Simulation summary

crystal; space group; system; functional; on-site force constant of Cu (softest direction) [eV/Å²]; on-site force constant of Cu (intermediate direction) [eV/Å²]; on-site force constant of Cu (stiffest direction) [eV/Å²]
BN; F-43m; interstitial Cu, charge -1; r²SCAN; 22.1; 24.3; 43.5
bixbyite In₂O₃; -; interstitial Cu atom (Cuᵢ), net charge +1 e; HSE06; 4.4; 4.4; 6.1